ordered Zr0.5Ti0.5N in P4/mmm, #123 by PBE -> DOS within ~0.2 eV of EF 0.432 states/eV per atom, Fermi-surface average of vF 7.039 10⁵ m/s
Al1 Cu1 Ni1 W1 in P4mm, #99, using the TiNiCuAl cell parameters by WC -> DOS within ~0.2 eV of EF 0.590 states/eV per atom, Fermi-surface average of vF 4.366 10⁵ m/s
Pt2Ni2GeSi3 in Pm by AM05 -> DOS within ~0.2 eV of EF 0.252 states/eV per atom
Fe1 Ge1 Hf1 in P-62m, #189, -1% isotropic strain within the (10-10) plane by PBEsol -> DOS within ~0.2 eV of EF 0.558 states/eV per atom, E_strain 2.932 meV/atom, average in-plane stress (σxx + σyy)/2 (tensile > 0) -3.217 GPa
Au1 Ga2 in P-3m1, #164 by PBE+SOC -> DOS within ~0.2 eV of EF 0.313 states/eV per atom
Al4 Mo1 Nb1 in F222, #22 by LDA -> DOS within ~0.2 eV of EF 0.836 states/eV per atom
As2 P1 Pd4 Sb1 Sr2 in P4mm, #99, under biaxial strain of +2.4% in the (100) plane, other dimensions fixed by PBEsol -> DOS within ~0.2 eV of EF 0.473 states/eV per atom, E_strain 14.12 meV/atom, average in-plane stress (σxx + σyy)/2 (tensile > 0) 4.293 GPa
Au2 Ba1 in P6/mmm, #191 by PBE+D3 (remark: doubtful) -> DOS within ~0.2 eV of EF 0.306 states/eV per atom, Fermi-surface average of vF 7.046 10⁵ m/s
N2 Ti1 W1 in P3m1, #156 by PBE -> DOS within ~0.2 eV of EF 0.231 states/eV per atom, Fermi-surface average of vF 2.585 10⁵ m/s
Hf2 S2 Se1 Te1 in P3m1, #156 by PBE+D3(BJ) -> DOS within ~0.2 eV of EF 0.233 states/eV per atom
Cs3Bi in P63/mmc by r2SCAN+D4 (remark: doubtful) -> DOS within ~0.2 eV of EF 0.183 states/eV per atom
Al1 Cu1 N2 Rb1 in P-4m2, #115 by TPSS -> DOS within ~0.2 eV of EF 0.334 states/eV per atom, DOS spin polarization near EF 32.97 %, maximum local spin moment 0.364 Bohr magnetons
LiAg2H6 in P321 by PBEsol -> DOS within ~0.2 eV of EF 0.112 states/eV per atom
N2 Ni1 Pb2 in I4/mmm, #139, at p = 12 GPa by LDA -> DOS within ~0.2 eV of EF 0.790 states/eV per atom
CoGe (cobalt monogermanide) in F-43m, #216 by PBEsol -> DOS within ~0.2 eV of EF 0.626 states/eV per atom, Fermi-surface average of vF 5.017 10⁵ m/s, relative energy vs. the P213 polymorph 819.6 meV/atom
Re3B in Cmcm, -0.75% biaxial strain in the (001) plane by PBE -> DOS within ~0.2 eV of EF 0.568 states/eV per atom
hexagonal Ni2In, at p = 6 GPa by LDA (remark: doubtful: the average over energy may be far from the value at the Fermi level itself, and can even change the other way) -> DOS within ~0.2 eV of EF 0.632 states/eV per atom
simple cubic elemental silicon, at p = 10 GPa by PW91 -> DOS within ~0.2 eV of EF 0.403 states/eV per atom, Fermi-surface average of vF 13.26 10⁵ m/s
S1 Se1 Sn1 Zn1 in Amm2, #38, at p = 6 GPa by r2SCAN+rVV10 -> DOS within ~0.2 eV of EF 0.227 states/eV per atom, Fermi-surface average of vF 5.397 10⁵ m/s
MnP-type palladium monosilicide in Pnma, #62 by AM05 -> DOS within ~0.2 eV of EF 0.251 states/eV per atom
δ-zirconium(II) hydride in Fm-3m, #225 by PBEsol -> DOS within ~0.2 eV of EF 0.457 states/eV per atom, Fermi-surface average of vF 2.612 10⁵ m/s
As2 O1 Te2 in P4/nmm, #129 by PBE+D3(BJ) (remark: doubtful) -> DOS within ~0.2 eV of EF 0.149 states/eV per atom
Mo1 S2 Te2 Ti1 in P-6m2, #187, -0.75% isotropic strain within the (0001) plane by r2SCAN+rVV10 -> DOS within ~0.2 eV of EF 0.629 states/eV per atom, DOS spin polarization near EF 37.06 %, maximum local spin moment 0.215 Bohr magnetons
C1 O2 Ti2 in I4/mmm, #139, at p = 6 GPa by LDA (remark: doubtful) -> DOS within ~0.2 eV of EF 0.144 states/eV per atom
Ni1 Ru1 Si4 in R-3m, #166, at p = 6 GPa by PW91 -> DOS within ~0.2 eV of EF 0.338 states/eV per atom
ordered Ta0.5Nb0.5C in P-6m2, #187 by PBE -> DOS within ~0.2 eV of EF 0.847 states/eV per atom
Hf1 P1 Pt1 Si1 in P4/nmm, #129 by PBE -> DOS within ~0.2 eV of EF 0.424 states/eV per atom
Se4 Sn1 V1 in P2/m, #10, +1.2% uniaxial strain parallel to [001] by PBE+D3(BJ) -> DOS within ~0.2 eV of EF 0.563 states/eV per atom, DOS spin polarization near EF 44.15 %, maximum local spin moment 0.903 Bohr magnetons, E_strain 0.975 meV/atom, tension-positive uniaxial stress 1.111 GPa
Ta2MoVC4 in C2/m, +1% biaxial strain in the (001) plane by PW91 -> DOS within ~0.2 eV of EF 0.406 states/eV per atom
Co2 Ge1 Ni2 Si3 in Pm, #6, under biaxial strain of -1.5% in the (001) plane, other dimensions fixed by optB86b-vdW -> DOS within ~0.2 eV of EF 0.355 states/eV per atom, E_strain 7.520 meV/atom, average in-plane stress (σxx + σyy)/2 (tensile > 0) -6.744 GPa
NbSSe in P63mc, at 1 GPa by LDA -> DOS within ~0.2 eV of EF 0.968 states/eV per atom
As1 Nb1 P1 Ta1 in Pmm2, #25, -0.8% uniaxial strain parallel to [010] by PBEsol (remark: doubtful) -> DOS within ~0.2 eV of EF 0.144 states/eV per atom